Computed values

the Ca-Pt-Li compound CaPtLi2 (space group P4/mmm, tetragonal) was studied in BLYP, where its density of states within about 0.2 eV of the Fermi energy equals 0.321 states/eV per atom, its direction-averaged ωp equals 4.023 eV, its bare in-plane plasma frequency ωp,ab equals 3.653 eV, its ħω_p,c equals 4.676 eV, its (ρλ)_avg over directions equals 20.95 10⁻¹⁶ Ω m² and its ρλ perpendicular to the c-axis equals 27.11 10⁻¹⁶ Ω m².

magnesium tin telluride (Mg3SnTe4) (space group I-42m, tetragonal) was studied in PBEsol, where its cell volume per atom equals 36 Å³ per atom.

In5SnBi3Te (space group P1) was studied in optB86b-vdW (remark: doubtful: it includes the strain energy of another functional's geometry), where its heat of formation equals 0.0 eV per atom.

SrGa2Ge2O8 (space group P-3, trigonal) was studied in PBEsol (remark: doubtful), where its hole effective mass mh* harmonically averaged over directions equals 5.482 m_e.